PBEsol run on Ag4CuS2 [R-3m], (0001) slab, thickness t = 7.1 Å finished: density of states within about 0.2 eV of the Fermi level = 0.424 states/eV per atom